Simulation summary

Task: estimate the PBEsol, Reuss's bound at 300 K result for Co3RuPd2 (space group P21/m).
Answer: bulk modulus in the Reuss approximation at 300 K calculated with the PBEsol functional 216.1 GPa